First-principles data

crystal	space group	measured	method	remark	magnetic moment [Bohr magnetons per atom]
C15 YFe2	Fd-3m	saturation moment per atom = 0.967 μB (0 K)	DFT-r2SCAN	-	1.23
Ga8Cu3Ca3	#71	-	DFT-r2SCAN	-	0.00
V3S4	#12	-	r²SCAN+rVV10	-	0.00
Hg11PbCs12Sb12Se36	#8	-	HSEsol	-	0.00
Os2Ce3Ge7	#65	-	DFT-r2SCAN	-	0.03
Cu2La	#191	-	DFT-r2SCAN	-	0.00
ZnLa2BaO5	#140	-	r²SCAN0	-	0.00
spinel Al2CdS4	-	-	r²SCAN+rVV10	-	0.00
HgRuTi4	#123	-	DFT-PBEsol	-	0.00
SnTe7S8O32	#1	-	DFT-HSE06	-	0.00
Mg3Li2Si2	#166	-	r²SCAN+rVV10	-	0.00
TlTc2Zr3	#164	-	DFT-r2SCAN	-	0.00
Ca23CrZr4O32	P2/m	-	r²SCAN0	the magnetic order is undecided	0.07
SnPaSb	#139	-	DFT-r2SCAN	-	0.00
ZrMoO4	P2/c	-	r²SCAN+U	the magnetic order is undecided	0.33
Ta2TiC	#65	-	r²SCAN+rVV10	-	0.00